According to hybrid DFT (HSE06), C1 Si4 (space group I41/amd) has a C33 of 234.3 GPa, a C44 of 101.8 GPa, a ν_H of 0.221, an empirical Vickers hardness estimate of 13.07 GPa, an aggregate compressional wave velocity V_P of 9.575 km/s and a polycrystalline transverse sound velocity of 5.733 km/s.

According to rev-vdW-DF2, Ca2Ag2STeF2 (space group P4mm) has a C33 of 83.29 GPa, a C44 of 28.83 GPa, a ν_H of 0.304, an aggregate compressional wave velocity V_P of 4.325 km/s, a polycrystalline transverse sound velocity of 2.294 km/s and an elastic-constant Debye temperature T_D of 287.4 K.

At the DFT-PBEsol level, V2WCr2 (space group R-3m) shows a C33 of 336.9 GPa, a C44 of 118.2 GPa, a ν_H of 0.334, an aggregate compressional wave velocity V_P of 6.092 km/s, a polycrystalline transverse sound velocity of 3.041 km/s and an elastic-constant Debye temperature T_D of 435.0 K.

According to hybrid DFT (HSE06), Sr2AuP (space group R3m) has a C33 of 46.95 GPa, a C44 of 12.91 GPa, a ν_H of 0.279, an aggregate compressional wave velocity V_P of 3.139 km/s, a polycrystalline transverse sound velocity of 1.738 km/s and an elastic-constant Debye temperature T_D of 180.7 K.

At the DFT-PBEsol level, B2 S1 Sb1 Zr4 (space group P-6m2) shows a C33 of 263.8 GPa, a C44 of 114.6 GPa, a ν_H of 0.224, an aggregate compressional wave velocity V_P of 6.404 km/s, a polycrystalline transverse sound velocity of 3.818 km/s and an elastic-constant Debye temperature T_D of 487.3 K.

According to DFT-PBEsol, Cd4 Mg1 S3 Se2 (space group R3m) has a C33 of 89.73 GPa, a C44 of 14.37 GPa, a ν_H of 0.365, an aggregate compressional wave velocity V_P of 4.072 km/s, a polycrystalline transverse sound velocity of 1.877 km/s and an elastic-constant Debye temperature T_D of 213.7 K.

At the hybrid DFT (HSE06) level, Cr1 Mo2 N4 Ta1 (space group P-3m1) shows a C33 of 791.4 GPa, a C44 of 235.7 GPa, a ν_H of 0.221, an aggregate compressional wave velocity V_P of 8.045 km/s, a polycrystalline transverse sound velocity of 4.812 km/s and an elastic-constant Debye temperature T_D of 745.4 K.

According to DFT-PBEsol, Mo1 Nb3 W4 (space group P4/mmm) has a C33 of 451.5 GPa, a C44 of 94.10 GPa, a ν_H of 0.315, an aggregate compressional wave velocity V_P of 5.403 km/s, a polycrystalline transverse sound velocity of 2.807 km/s and an elastic-constant Debye temperature T_D of 369.3 K.